{"formula": "MgV2O6 (magnesium metavanadate)", "sg": "No. 12", "xc": "HSE06", "calculated largest Eg near the Fermi energy [eV]": 4.190, "calculated electronic gap between occupied and empty levels [eV]": 4.190}
{"formula": "HfTeH2", "sg": "R3m", "case": "neutral H vacancy (site 2 of 2), 64-atom cell", "xc": "LAK", "calculated largest Eg near the Fermi energy [eV]": 0.715, "calculated electronic gap between occupied and empty levels [eV]": 0.000}